Computed values

Crystal  Case  Functional  Remark  Thermochemical threshold energy at 0 K [eV]
gas-phase dissociative ionization e⁻ + Ge(hmds)(OH) → Ge(OH) + hmds⁺ (rearranged) + 2 e⁻  hmds: bis(trimethylsilyl)amido  B2GP-PLYP-D3(BJ)//ωB97X-D3(BJ)  not checked against measurements  9.61